Calculated properties

Ce3B2N4 (Immm)
functional: DFT-PBE
net moment: 0.00 μB/atom

W$_{3}$Zr$_{2}$B$_{14}$ (P$\bar{6}$m2, No. 187)
functional: DFT (r2SCAN)
volume: 9.0 Å³/atom

NiBe$_{5}$N$_{3}$ (P$\bar{6}$m2, No. 187)
functional: DFT (r2SCAN)
net moment: 0.00 μB/atom

VRh$_{2}$Ge (I4/mmm, No. 139)
functional: DFT-PBE
largest atomic moment: 0.95 μB
magnetisation: 0.23 T
size of the spin polarisation at Fermi level: 76 %
lead of parallel spins over the best other order: 11 meV per magnetic atom